First-principles data

According to ωB97M-V//ωB97X-D3(BJ), the gas-phase dissociation ScH(NEtMe)2 → Sc(NEtMe)2 + H (remark: not checked against measurements) has a bond dissociation energy at 0 K of 3.24 eV.